r2SCAN+rVV10 predicts that Cl₃F₃N₃P₃ [Cmc2₁] has an energy separation between the two highest valence bands of 0.00 eV.
r²SCAN gives VCo₆Al₅ intermetallic [Cmmm] a density of states at the Fermi energy of 0.35 per eV per atom.
r²SCAN predicts that Mg₂HfZn₃ intermetallic [P4/mmm] has a volume of 17.3 Å^3/atom.
r2SCAN+rVV10 shifted to the HSE06 gap predicts that the terbium dysprosium iodide TbDyI₆ [C2] (remark: 4f levels left out) has an E_onset (direct absorption, α = 1/μm) of 3.94 eV, a calculated blueshift of the absorption onset from the bandgap of 0.43 eV, an E_onset (direct absorption, α = 10/μm) of 4.12 eV, a direct absorption coefficient at 589 nm of 0.00 per μm and an ideal solar cell efficiency η (thickness L = 0.5 μm, direct absorption) of 0.1 %.
r2SCAN+rVV10 predicts that the potassium manganese selenide K₂MnSe₃ [C2/c] has an enthalpy of formation of -1.03 eV atom⁻¹.
r²SCAN gives CSbTi₃ [Cmcm] a NN Ti–C separation of 2.13 Å and a NN Ti–Sb separation of 2.81 Å.
r2SCAN shifted to the HSE06 gap gives IrO₆SbZn [P4₂nm] a calculated blueshift of the absorption onset from the bandgap of 0.14 eV, an E_onset (direct absorption, α = 10/μm) of 2.10 eV, a direct absorption coefficient at 589 nm of 10 per μm and an ideal solar cell efficiency η (thickness L = 0.5 μm, direct absorption) of 23.0 %.
r2SCAN+U predicts that the magnesium zinc cobalt oxide Mg₆ZnCoO₈ [P4/mmm] has a total magnetic moment per atom of 0.00 μB per atom.
r2SCAN+U predicts that the calcium iron oxide Ca₄FeO₅ [C2/m] has an elastic modulus c44 of 68.2 GPa, an elastic modulus c55 of 81.2 GPa, an elastic modulus c66 of 75.7 GPa, an elastic modulus c15 of -9.6 GPa, an elastic modulus c25 of -4.6 GPa and an elastic modulus c35 of -8.8 GPa.
r²SCAN gives Sr2CaGa4 [Immm] an imaginary part of the interband dielectric function at 3 eV of 10 and an imaginary part of the interband dielectric function at 5 eV of 5.6.
r²SCAN gives MnCoB2 [Pmn21] an elastic modulus c44 of 163 GPa, an elastic modulus c55 of 209 GPa and an elastic modulus c66 of 199 GPa.
r²SCAN predicts that CSeTiZr [P6̄m2] has a Zr 4d PDOS at E_F (states/eV/Zr atom) of 0.30, a Ti 3d PDOS at E_F (states/eV/Ti atom) of 0.54, a C 2p PDOS at E_F (states/eV/C atom) of 0.026 and a Se 4p PDOS at E_F (states/eV/Se atom) of 0.027.